Calculated properties

HoMgIn (space group P-62m, No. 189) was studied in r2SCAN, where its volume equals 24.9 Å³ per atom.
Y(CO3)2 (space group C2/c, No. 15) was studied in r2SCAN, where its volume equals 10.9 Å³ per atom.
Within r2SCAN, LiNi2Cu3 (space group R-3m) is found to have a volume of 11.0 Å³ per atom.
Ho3Ni2Sn3 (space group Cmcm, No. 63) was studied in r2SCAN, where its volume equals 21.6 Å³ per atom.